Computed values

| formula | symmetry | case | theory | remark | result |
|---|---|---|---|---|---|
| a-Ga-Zn-O (cation ratio Ga:Zn = 2:1) | - | O atom (bonded to 3 Ga; 2.96 Å from the defect) at interstitial H (charge +1; as a hydroxyl; nearest metals Ga at 2.4 Å, Ga at 2.4 Å, Ga at 2.6 Å, Ga at 2.9 Å and Ga at 2.9 Å) | HSE06 on r2SCAN geometries | such values missed their lab check; a learned potential made the glass; includes a lasting rearrangement of the glass | C_Q (e²qQ/h) of ¹⁷O 5.81 MHz |
| 4H-SiC | P63mc | Cl on C's site next to N on C's site, 4H polytype, charge +1, spin 1/2, on the hexagonal site of C and the hexagonal site of C, about C1 symmetry, nucleus: N with 3 Si at 1.75 to 1.78 Å, part of the defect, 5.06 Å from the atom with the most spin | PBEsol on HSE06 geometries | - | isotropic hyperfine parameter A_iso of ¹⁴N 0.23 MHz; dipolar hyperfine coupling T of ¹⁴N (A∥ = A_iso + 2T) 0.07 MHz; e²Qq/h (¹⁴N) -1.89 MHz; ∫(ρ↑ − ρ↓) dV over the atom's Voronoi cell 0.002 electrons |
| H3O⁺-assisted cleavage of the Si–N bond by H3PO4 in water for the Si(CH3)2(NH2)-NHSiH3 cluster model of SiCN | - | microsolvated by 3 additional H2O, c(preassociated etchant) = 1 mol/L, associative path | ωB97M-V/SMD//B3LYP-D4 | this method missed its lab check; the vibrations don't confirm a saddle; ωB97M-V's Si-N barriers are far below those from measured etch rates | largest free energy barrier at 25 °C measured from the reactants or any preceding minimum 21.1 kJ/mol; log10 of the Eyring rate constant per bond (s⁻¹) at 25 °C and 1 M preassociated etchant 9.1 |
| hydroxylated α-cristobalite SiO2(101) (4.9 OH/nm², single silanols) | - | etch step (*O)3SiF + HF(g) → (*O)2SiF2 + *OH (HF breaking the Si-O back bond; biaxially strained by -2%), lateral cell size: 1.57 nm² | HSE06-D3(BJ)//r2SCAN+rVV10 with a ωB97M-V cluster correction | r2SCAN+rVV10 missed its lab check on barriers; a lower path may exist | reaction barrier measured from the adsorbed initial state 1.73 eV; E(TS) − E(separated reactants) 1.10 eV; reverse barrier 0.89 eV |
| HZO | Pc, #7 | C–Al complex (C_O–Al_Hf), polar orthorhombic phase, Hf and Zr in alternate (001) planes, charge 0, at a 3-fold site of O, C1 symmetry, atom: the defect's Al, with 3 O and 1 C as neighbours | r2SCAN | - | single-atom spring constant k_max along the stiffest direction with all other atoms clamped 32.9 eV/Å²; intermediate principal value of the onsite force-constant tensor Φii (all other atoms clamped) 20.6 eV/Å²; on-site force constant along the softest direction (all other atoms fixed) 11.2 eV/Å² |
| gaseous Mo(NtBu)2 | - | name: bis(tert-butylimido)molybdenum | binary-encounter-Bethe (BEB) theory on G0W0 levels//ωB97X-D3(BJ) | not checked against measurements; a ground state's spin is unsure | total electron-impact ionization cross section Q_ion(8 eV) 0.293 Å²; total electron-impact ionization cross section Q_ion(10 eV) 1.22 Å²; total electron-impact ionization cross section Q_ion(12 eV) 2.76 Å²; total electron-impact ionization cross section Q_ion(15 eV) 6.69 Å²; total electron-impact ionization cross section Q_ion(20 eV) 14.6 Å²; total electron-impact ionization cross section Q_ion(30 eV) 25.4 Å² |
| Si substituting for Al at the metastable form of the coincidence interface of Al-terminated θ-CuAl2(001) with Ta-terminated WC-type TaN(0001) | - | one solute atom per 1.08 nm², matched at 3:15 surface cells, rotated by 15°, TaN strained by 0.1% and -3.7% | PBEsol | the same calculation in r2SCAN missed its lab check; an idealized interface, with no sites tried inside the TaN; the clean interface may be only metastable; the fracture surfaces are metastable; the conductor would break within itself first | Rice-Wang change in work of separation per solute atom, solute on the TaN fracture surface (negative if embrittling) -0.54 eV |
| the aqueous equilibrium [Mn(C2H4NO2)(H2O)4]⁺ ⇌ [Mn(C2H4NO2)(OH)(H2O)3] + H⁺ | - | ligand, in any protonation state: glycinate | PBE0-D3(BJ)/SMD//B3LYP-D4 with 12 explicit outer waters | the same calculation in ωB97M-V/SMD missed its lab check; the method's mean absolute error on like measurements is 2.2 log units | −log₁₀ Ka (T = 25 °C) 8.0 |
| initially bare Co(0001), after adsorbing 14.3 Cl per nm² | - | 0.63 nm² cell | r2SCAN+rVV10 | a rebuilt layer, which a real surface needn't reach; this method missed its lab check on level shifts | vacuum level relative to the Fermi level 6.78 eV; shift in work function (ΔΦ) caused by the surface modification 1.71 eV |
| pre-reaction complex of the gas-phase protolysis RuOF4 + H2O2 → RuO(OOH)F3 + HF | - | calculated as a singlet | ωB97X-V | - | Σq_Hirshfeld (atoms of reactant 1) -0.09 e |
| polar orthorhombic (Pca21) Hf0.5Zr0.5O2 with Er on 6.25% of the cation sites and compensating vacancies on 1.56% of the O sites | - | clamped to the polar phase's (111) plane at 0% biaxial strain, in its own lowest orientation, one quasi-random Hf15Zr15Er2O63 cell | HSE06 on r2SCAN+rVV10 geometries | not checked against measurements; 4f levels left out | HOMO energy relative to the polar Pca2_1 film, anion-aligned 0.00 eV; conduction-band offset relative to the polar Pca21 film (anion-aligned) 0.00 eV |
| gaseous Si(CF3)Cl3 | - | name: trichloro(trifluoromethyl)silane | G0W0@ωB97X-D3(BJ)//ωB97X-D3(BJ) | not checked against measurements | BE of occupied level 17 (levels counted from the highest, degeneracies grouped) 40.9 eV |
| amorphous Al2O3 bearing F, in a rearranged configuration | - | one impact of a neutral 15 eV Ar atom, perpendicular incidence, target point 0.1 Å from the highest Al, line 0.84 Å from F lying 1.3 Å above the top and 0.10 Å from Al lying at the top, substrate at 0 K, depth zero at the host's highest atom and negative above it | r2SCAN molecular dynamics | one trajectory, not a mean; a learned potential made the glass | projectile KE after 1.3 fs 15.02 eV; projectile KE after 8.9 fs 14.88 eV; projectile KE after 16.7 fs 13.46 eV; projectile KE after 23.5 fs 9.09 eV; projectile KE after 25.5 fs 7.78 eV; projectile KE after 37.2 fs 4.87 eV |
| a-Ga-Zn-O (cation ratio Ga:Zn = 1:1) | - | O atom (bonded to 3 Ga; 2.63 Å from the defect) at an O vacancy holding one H (charge -1; as H on metal; the missing O was bonded to 2 Ga and 1 Zn; nearest metals Ga at 1.2 Å, Ga at 1.7 Å, Zn at 2.7 Å, Ga at 3.5 Å and Zn at 3.6 Å) | r2SCAN | not checked against measurements; a learned potential made the glass; metals trap two of the electrons; without the cell's charged background, about 0.2 eV higher per unit of positive charge; with the core hole its sign may differ | initial-state O 1s core-level binding energy shift relative to the O average in the defect-free film -0.07 eV; initial-state oxygen 1s core-electron binding energy minus that of the same atom without the defect -0.47 eV |
| Ta4N5 | I4/m | interstitial F, most stable site, F next to 6 N and 3 Ta, F taken from HF with release of H2 | RPBE on rescaled r2SCAN geometries | not checked against measurements | solution energy without ZPE correction 3.48 eV; energy of solution corrected for zero-point vibrations using r2SCAN frequencies 3.44 eV |
| interstitially incorporated Nb in amorphous Cu50Zr50 | - | initially placed in the largest voids and relaxed, averaged over sites | r2SCAN | not checked against measurements; a learned potential made the glass; other atoms move most in some hops | E_sol(TS) of the lowest-barrier hop, ref. bulk Nb 1.81 eV |